Formula; Space group; Functional; Remark; Result
Ba3Ga4O9; No. 2; HSE; -; "Nv*K* (electrons, HSE06) 1; smallest principal electron effective mass (HSE06) 0.37 m_e; largest principal electron effective mass (HSE06) 0.41 m_e; minimum vertical separation between the two lowest conduction bands near the CBM (HSE06) 1.65 eV; assured Fermi surface complexity factor for electrons from HSE06 1; assured conduction-band density of states effective mass at the HSE06 level 0.39 m_e"
low-pressure magnesium boron nitride; -; HSE; -; "Nv*K* (electrons, HSE06) 1; smallest principal electron effective mass (HSE06) 0.31 m_e; largest principal electron effective mass (HSE06) 0.52 m_e; minimum vertical separation between the two lowest conduction bands near the CBM (HSE06) 0.32 eV; assured Fermi surface complexity factor for electrons from HSE06 1; assured conduction-band density of states effective mass at the HSE06 level 0.36 m_e"
double perovskite La2MgGeO6; -; HSE; -; "Nv*K* (electrons, HSE06) 1.6; smallest principal electron effective mass (HSE06) 1.16 m_e; largest principal electron effective mass (HSE06) 1.18 m_e; minimum vertical separation between the two lowest conduction bands near the CBM (HSE06) 0.02 eV; assured Fermi surface complexity factor for electrons from HSE06 1.6; assured conduction-band density of states effective mass at the HSE06 level 1.59 m_e"
Ga3AlN4; Pm; HSE; -; "Nv*K* (electrons, HSE06) 1; smallest principal electron effective mass (HSE06) 0.23 m_e; largest principal electron effective mass (HSE06) 0.25 m_e; minimum vertical separation between the two lowest conduction bands near the CBM (HSE06) 2.32 eV; assured Fermi surface complexity factor for electrons from HSE06 1; assured conduction-band density of states effective mass at the HSE06 level 0.24 m_e"
Bi3NbO7; No. 20; HSE; -; "Nv*K* (electrons, HSE06) 0.9; smallest principal electron effective mass (HSE06) 0.77 m_e; largest principal electron effective mass (HSE06) 0.87 m_e; minimum vertical separation between the two lowest conduction bands near the CBM (HSE06) 0.17 eV; assured Fermi surface complexity factor for electrons from HSE06 0.8; assured conduction-band density of states effective mass at the HSE06 level 0.66 m_e"
CuNbO3; Cmcm; HSE; -; "Nv*K* (electrons, HSE06) 2.6; smallest principal electron effective mass (HSE06) 0.32 m_e; largest principal electron effective mass (HSE06) 8.44 m_e; minimum vertical separation between the two lowest conduction bands near the CBM (HSE06) 0.16 eV; assured Fermi surface complexity factor for electrons from HSE06 2.6; assured conduction-band density of states effective mass at the HSE06 level 0.98 m_e"
BaAs2O6; No. 15; HSE; -; "Nv*K* (electrons, HSE06) 1; smallest principal electron effective mass (HSE06) 0.46 m_e; largest principal electron effective mass (HSE06) 0.67 m_e; minimum vertical separation between the two lowest conduction bands near the CBM (HSE06) 1.57 eV; assured Fermi surface complexity factor for electrons from HSE06 1; assured conduction-band density of states effective mass at the HSE06 level 0.50 m_e"
scheelite hafnium germanate; -; HSE; -; "Nv*K* (electrons, HSE06) 4.9; smallest principal electron effective mass (HSE06) 0.64 m_e; largest principal electron effective mass (HSE06) 2.03 m_e; minimum vertical separation between the two lowest conduction bands near the CBM (HSE06) 0.67 eV; assured Fermi surface complexity factor for electrons from HSE06 4.9; assured conduction-band density of states effective mass at the HSE06 level 2.38 m_e"
double perovskite neodymium magnesium titanate; -; HSE; without spin-orbit coupling; "Nv*K* (electrons, HSE06) 1.1; smallest principal electron effective mass (HSE06) 1.12 m_e; largest principal electron effective mass (HSE06) 5.85 m_e; minimum vertical separation between the two lowest conduction bands near the CBM (HSE06) 0.03 eV; assured Fermi surface complexity factor for electrons from HSE06 1.1; assured conduction-band density of states effective mass at the HSE06 level 1.76 m_e"
nordenskiöldine (CaSn(BO3)2); -; HSE; -; "Nv*K* (electrons, HSE06) 1; smallest principal electron effective mass (HSE06) 0.58 m_e; largest principal electron effective mass (HSE06) 1.24 m_e; minimum vertical separation between the two lowest conduction bands near the CBM (HSE06) 2.7 eV; assured Fermi surface complexity factor for electrons from HSE06 1; assured conduction-band density of states effective mass at the HSE06 level 0.71 m_e"
CaFe2O4-type BaHo2O4; -; HSE; without spin-orbit coupling; "Nv*K* (electrons, HSE06) 1.2; smallest principal electron effective mass (HSE06) 0.36 m_e; largest principal electron effective mass (HSE06) 1.06 m_e; minimum vertical separation between the two lowest conduction bands near the CBM (HSE06) 0.47 eV; assured Fermi surface complexity factor for electrons from HSE06 1.2; assured conduction-band density of states effective mass at the HSE06 level 0.67 m_e"
SrGe2O5; Cmce; HSE; -; "Nv*K* (electrons, HSE06) 1; smallest principal electron effective mass (HSE06) 0.28 m_e; largest principal electron effective mass (HSE06) 0.43 m_e; minimum vertical separation between the two lowest conduction bands near the CBM (HSE06) 0.76 eV; assured Fermi surface complexity factor for electrons from HSE06 1; assured conduction-band density of states effective mass at the HSE06 level 0.32 m_e"
alpha-silver gallium oxide; -; HSE; -; "Nv*K* (electrons, HSE06) 1; smallest principal electron effective mass (HSE06) 0.25 m_e; largest principal electron effective mass (HSE06) 0.48 m_e; assured Fermi surface complexity factor for electrons from HSE06 1; assured conduction-band density of states effective mass at the HSE06 level 0.38 m_e; minimum direct CB1–CB2 splitting near the CBM (HSE06, up to 5 eV) 4.55 eV"
AgPtO2; No. 10; HSE; -; "Nv*K* (electrons, HSE06) 2.8; smallest principal electron effective mass (HSE06) 0.39 m_e; largest principal electron effective mass (HSE06) 1.76 m_e; minimum vertical separation between the two lowest conduction bands near the CBM (HSE06) 1.44 eV; assured Fermi surface complexity factor for electrons from HSE06 1.5; assured conduction-band density of states effective mass at the HSE06 level 0.92 m_e"
Zr3SiO8; No. 121; HSE; -; "Nv*K* (electrons, HSE06) 2.2; smallest principal electron effective mass (HSE06) 1.22 m_e; largest principal electron effective mass (HSE06) 4.34 m_e; minimum vertical separation between the two lowest conduction bands near the CBM (HSE06) 0.00 eV; assured Fermi surface complexity factor for electrons from HSE06 2.2; assured conduction-band density of states effective mass at the HSE06 level 2.69 m_e"
Ruddlesden-Popper strontium orthotitanate; No. 139; HSE; -; "Nv*K* (electrons, HSE06) 4.9; smallest principal electron effective mass (HSE06) 0.42 m_e; minimum vertical separation between the two lowest conduction bands near the CBM (HSE06) 0.84 eV; assured Fermi surface complexity factor for electrons from HSE06 3.4; assured conduction-band density of states effective mass at the HSE06 level 1.38 m_e; minimum direct CB1–CB2 splitting near the CBM (HSE06, up to 5 eV) 0.84 eV"
TlPaO3; No. 221; HSE; -; "Nv*K* (electrons, HSE06) 2.7; smallest principal electron effective mass (HSE06) 1.46 m_e; largest principal electron effective mass (HSE06) 1.46 m_e; minimum vertical separation between the two lowest conduction bands near the CBM (HSE06) 0.31 eV; assured Fermi surface complexity factor for electrons from HSE06 2.6; assured conduction-band density of states effective mass at the HSE06 level 2.11 m_e"
ilmenite magnesium titanate; -; HSE; -; "Nv*K* (electrons, HSE06) 7.6; smallest principal electron effective mass (HSE06) 3.32 m_e; largest principal electron effective mass (HSE06) 9.90 m_e; minimum vertical separation between the two lowest conduction bands near the CBM (HSE06) 0.02 eV; assured Fermi surface complexity factor for electrons from HSE06 7.6; assured conduction-band density of states effective mass at the HSE06 level 13.61 m_e"
AcAlO3; No. 221; HSE; -; "Nv*K* (electrons, HSE06) 2; smallest principal electron effective mass (HSE06) 0.43 m_e; largest principal electron effective mass (HSE06) 0.43 m_e; minimum vertical separation between the two lowest conduction bands near the CBM (HSE06) 0.00 eV; assured Fermi surface complexity factor for electrons from HSE06 2; assured conduction-band density of states effective mass at the HSE06 level 0.68 m_e"
thortveitite-type scandium pyrogermanate; No. 12; HSE; -; "Nv*K* (electrons, HSE06) 1; smallest principal electron effective mass (HSE06) 0.43 m_e; largest principal electron effective mass (HSE06) 0.73 m_e; minimum vertical separation between the two lowest conduction bands near the CBM (HSE06) 0.54 eV; assured Fermi surface complexity factor for electrons from HSE06 0.9; assured conduction-band density of states effective mass at the HSE06 level 0.56 m_e"
Mg2TaN3; Cmc21; HSE; -; "Nv*K* (electrons, HSE06) 1.4; smallest principal electron effective mass (HSE06) 0.45 m_e; largest principal electron effective mass (HSE06) 2.71 m_e; minimum vertical separation between the two lowest conduction bands near the CBM (HSE06) 0.74 eV; assured Fermi surface complexity factor for electrons from HSE06 1.4; assured conduction-band density of states effective mass at the HSE06 level 1.18 m_e"
ScVO4; Cmcm; HSE; -; "Nv*K* (electrons, HSE06) 1.1; smallest principal electron effective mass (HSE06) 0.72 m_e; largest principal electron effective mass (HSE06) 2.18 m_e; minimum vertical separation between the two lowest conduction bands near the CBM (HSE06) 0.43 eV; assured Fermi surface complexity factor for electrons from HSE06 1.1; assured conduction-band density of states effective mass at the HSE06 level 1.19 m_e"
A-type Pr2O3; P-3m1; HSE; without spin-orbit coupling; "Nv*K* (electrons, HSE06) 1.9; smallest principal electron effective mass (HSE06) 0.77 m_e; largest principal electron effective mass (HSE06) 0.94 m_e; minimum vertical separation between the two lowest conduction bands near the CBM (HSE06) 1.42 eV; assured Fermi surface complexity factor for electrons from HSE06 1.9; assured conduction-band density of states effective mass at the HSE06 level 1.24 m_e"
Ba4Ta2O9; No. 176; HSE; -; "Nv*K* (electrons, HSE06) 3; smallest principal electron effective mass (HSE06) 0.91 m_e; largest principal electron effective mass (HSE06) 0.98 m_e; minimum vertical separation between the two lowest conduction bands near the CBM (HSE06) 0.12 eV; assured Fermi surface complexity factor for electrons from HSE06 0.9; assured conduction-band density of states effective mass at the HSE06 level 0.76 m_e"